Computed values

1. fluorine impurity at the CSL Σ9 (221)[1-10] symmetric tilt boundary in fcc copper, solute replacing Cu at 1.4 Å from the GB plane, coverage of 1 atom per 0.77 nm²: r2SCAN meta-GGA (remark: this method missed its lab check) dopant or impurity segregation energy, bulk Cu substitutional site as zero (negative if trapped) -0.53 eV